{"formula": "AuPbSb", "sg": "P63mc", "xc": "r²SCAN", "minimum over directions of the r2SCAN phonon-limited resistivity ρ at 300 K [uOhm cm]": 58.06}
{"formula": "BaIrAs", "sg": "P213", "xc": "r²SCAN", "minimum over directions of the r2SCAN phonon-limited resistivity ρ at 300 K [uOhm cm]": 53.36, "resistivity anisotropy ρ_max/ρ_min (r2SCAN)": 1, "phonon-limited resistivity at 77 K from the Ziman formula (r2SCAN) [uOhm cm]": 9.59, "r2SCAN relative temperature coefficient of the electron-phonon resistivity, d(ln ρ)/dT, at 300 K [% per K]": 0.355, "Drude relaxation time at 300 K (r2SCAN) [fs]": 16.3, "Drude plasma frequency calculated with r2SCAN [eV]": 2.37}
{"formula": "CaTh2As3", "sg": "Immm", "xc": "r²SCAN", "minimum over directions of the r2SCAN phonon-limited resistivity ρ at 300 K [uOhm cm]": 25.70, "resistivity anisotropy ρ_max/ρ_min (r2SCAN)": 1.12, "phonon-limited resistivity at 77 K from the Ziman formula (r2SCAN) [uOhm cm]": 4.65, "r2SCAN relative temperature coefficient of the electron-phonon resistivity, d(ln ρ)/dT, at 300 K [% per K]": 0.36, "Drude scattering time τ at 300 K [fs]": 15.1, "Drude plasma frequency calculated with r2SCAN [eV]": 3.46}
{"formula": "B2 ZnHo", "xc": "r²SCAN", "minimum over directions of the r2SCAN phonon-limited resistivity ρ at 300 K [uOhm cm]": 45.24, "resistivity anisotropy ρ_max/ρ_min (r2SCAN)": 1, "electron-phonon resistivity at 77 K in the Ziman approximation [uOhm cm]": 8.90, "r2SCAN relative temperature coefficient of the electron-phonon resistivity, d(ln ρ)/dT, at 300 K [% per K]": 0.347, "Drude relaxation time at 300 K (r2SCAN) [fs]": 5.2, "Drude plasma frequency calculated with r2SCAN [eV]": 4.54}